Computed values

ScGaAl2N4 (Pm) by PBE -> electron effective mass 0.31 m₀